Calculations on the gas-phase reaction BMe3 + H2S → BMe2(SH) + CH4 with ωB97M(2)//PBE0-D3(BJ) (remark: not checked against measurements; the barrier from the reactants' complex may be much higher) yield an activation enthalpy at 298 K (one step, from separated reactants) of 94.5 kJ/mol. With PBE0-D3(BJ)//ωB97X-D3(BJ), we obtain for the gas-phase abstraction Ru(dmbd)(CO)3 + NH2 → Ru(CH3C(CH2)C(CH2)CH2)(CO)3 + NH3 (dmbd: 2,3-dimethylbutadiene) (remark: the same calculation in ωB97M-V missed its lab check on activation energies) an activation enthalpy at 298 K (from separated reactants, doublet path) of 10.6 kJ/mol. With RPBE//PBE0-D3(BJ), we obtain for the gas-phase reaction SiH2F2 → SiF2 + H2 (remark: the same calculation in ωB97M-V missed its lab check on main-group barriers) an activation enthalpy at 298 K (one step) of 315.7 kJ/mol. Calculations on the gas-phase reaction TiCl3(NEt2) → TiCl3(NHEt) + C2H4 with CCSD(T)//PBE0-D3(BJ) (remark: not checked against measurements) yield an activation enthalpy at 298 K (one step) of 290.2 kJ/mol. With CCSD(T)//PBE0-D3(BJ), we obtain for the gas-phase reaction AlMe2(OiPr) + NH3 → AlMe(NH2)(OiPr) + CH4 (remark: not checked against measurements; the barrier from the reactants' complex may be much higher) an activation enthalpy at 298 K (one step, from separated reactants) of 29.5 kJ/mol. Calculations on the gas-phase reaction InI3 + H2O → InI2(OH) + HI with ωB97M(2)//ωB97M-V (remark: not checked against measurements; the saddle lies below the separated products; the barrier from the reactants' complex may be much higher) yield an activation enthalpy at 298 K (one step, from separated reactants) of 81.5 kJ/mol. Calculations on the gas-phase reaction HfCpCl3 + cyclo[CH2SiH2CH2SiH2] → Hf(CH2SiH2CH2SiH2(cyclo[CHCHCHCHCH]))Cl3 (second reactant: a molecular model of a carbosilane ring of two Si; surface modeled: a low-k organosilicate) with r²SCAN-D4//ωB97X-D3(BJ) (remark: not checked against measurements; another of the model's groups binds in the highest saddle, which may lie too low) yield an activation enthalpy at 298 K (from separated reactants, singlet path) of 197.1 kJ/mol. Calculations on the gas-phase reaction TiHCl3 → TiCl2 + HCl with ωB97M(2)//PBE0-D3(BJ) (remark: not checked against measurements; the products need a change of spin) yield an activation enthalpy at 298 K (one step) of 228.4 kJ/mol. With PW6B95-D3(BJ)//ωB97X-D3(BJ), we obtain for the gas-phase reaction MoOF4 + Si(OH)(CH3)(OSiH3)2 → Mo(OSi(CH3)(OSiH3)2)(OH)F4 (second reactant: a molecular model of a silanol beside a methyl; surface modeled: a low-k organosilicate) (remark: not checked against measurements) an activation enthalpy at 298 K (from separated reactants, singlet path) of 73.7 kJ/mol. Calculations on the bimolecular gas-phase exchange VOCl3 + Al(CH3)3 → VO(CH3)Cl2 + Al(CH3)2Cl with r²SCAN-D4//ωB97X-D3(BJ) (remark: not checked against measurements) yield an activation enthalpy at 298 K (from separated reactants, singlet path) of -27.7 kJ/mol. Calculations on the gas-phase abstraction Ru(C6H6)(chd) + NH2 → Ru(cyclo[CH2CHCHCHCHCH])(C6H6) + NH3 (chd: 1,3-cyclohexadiene) with PW6B95-D3(BJ)//ωB97X-D3(BJ) (remark: the same calculation in ωB97M-V missed its lab check on activation energies) yield an activation enthalpy at 298 K (from separated reactants, doublet path) of 1.4 kJ/mol. Calculations on the gas-phase reaction BH2(NEt2) → BH + HNEt2 with r²SCAN-D4//PBE0-D3(BJ) (remark: not checked against measurements; the saddle lies below the separated products; the program warned about an electronic state) yield an activation enthalpy at 298 K (one step) of 427.6 kJ/mol.